DFT results

crystal	symmetry	case	method	calculated energy band gap [eV]
ZnCdBe2Te4	I-4, #82	-	DD-RSH-CAM	3.06
AgYCaSrSe4	P2/m, #10	(001)-plane biaxial strain: +0.8%	rSCAN	1.31
ZnAl5V2	Cmmm, #65	-	GGA-PBEsol	0.00
TiTl2Br6	C2/m, #12	-	MVS	1.65
PdCo2FeN	P4/mmm, #123	under +3.38% shear between [110] and [001]	optB86b-vdW	0.00
magnesium indium selenide	I-42m, #121	(110)-plane biaxial strain: +0.8%	HSE06	1.95
lithium hydrogen fluoride	R-3m, #166	-	DD-RSH-CAM	15.49
Bi4S4I3Cl	P3m1	-	HSEsol	2.27
AlZnPd2	Fm-3m, #225	-	GGA-PBEsol	0.00
PtVSSe3	Pm, #6	-	r²SCAN	0.00
Pt2Tl4S2TeSe	Cm, #8	-	GGA-PBEsol	0.00
Al2Ga2P3Sb	Amm2, #38	-	HSE06	0.92